r2SCANh run on Li4O5U [#87], substitutional Se impurity at the O site (next to 5 Li and 1 U), 1 in 20 finished: calculated widest gap near the Fermi level = 2.544 eV, calculated gap between filled and empty levels = 2.544 eV